BaPt5 [P6/mmm], (10-10) surface; r2SCAN; WF 3.0 eV
Al3IrLu2 [P6_3/mmc], (10-10) surface; r2SCAN; WF 3.4 eV